{"compound": "Sr2ScRh4Sn3", "space_group": "P-4m2", "method": "r2SCAN", "reflectance at a wavelength of 450 nm [%]": 54, "reflectance at a wavelength of 550 nm [%]": 47, "reflectance at a wavelength of 633 nm [%]": 46, "reflectance at a wavelength of 650 nm [%]": 47}
{"compound": "YNi4B2", "space_group": "P4_2/mnm", "method": "r2SCAN", "reflectance at a wavelength of 450 nm [%]": 58, "reflectance at a wavelength of 550 nm [%]": 59, "reflectance at a wavelength of 633 nm [%]": 63, "reflectance at a wavelength of 650 nm [%]": 63}
{"compound": "PtCu4Au4", "space_group": "I4/mmm", "method": "r2SCAN", "reflectance at a wavelength of 450 nm [%]": 55, "reflectance at a wavelength of 550 nm [%]": 63, "reflectance at a wavelength of 633 nm [%]": 67, "reflectance at a wavelength of 650 nm [%]": 69}
{"compound": "Ca3Ga2Al9", "space_group": "Immm", "method": "r2SCAN", "reflectance at a wavelength of 450 nm [%]": 69, "reflectance at a wavelength of 550 nm [%]": 66, "reflectance at a wavelength of 633 nm [%]": 63, "reflectance at a wavelength of 650 nm [%]": 63}
{"compound": "Zr5TiIn4", "space_group": "P4/mmm", "method": "r2SCAN", "reflectance at a wavelength of 450 nm [%]": 45, "reflectance at a wavelength of 550 nm [%]": 51, "reflectance at a wavelength of 633 nm [%]": 49, "reflectance at a wavelength of 650 nm [%]": 49}
{"compound": "Ba4Nb3VO12", "space_group": "Im-3m", "method": "r2SCAN+U", "reflectance at a wavelength of 450 nm [%]": 8, "reflectance at a wavelength of 550 nm [%]": 4, "reflectance at a wavelength of 633 nm [%]": 13, "reflectance at a wavelength of 650 nm [%]": 13}
{"compound": "Y4Pd12Zn", "space_group": "Im-3m", "method": "r2SCAN", "reflectance at a wavelength of 450 nm [%]": 53, "reflectance at a wavelength of 550 nm [%]": 57, "reflectance at a wavelength of 633 nm [%]": 55, "reflectance at a wavelength of 650 nm [%]": 55}
{"compound": "HfTi2AgN", "space_group": "P4/mmm", "method": "r2SCAN", "reflectance at a wavelength of 450 nm [%]": 55, "reflectance at a wavelength of 550 nm [%]": 49, "reflectance at a wavelength of 633 nm [%]": 51, "reflectance at a wavelength of 650 nm [%]": 52}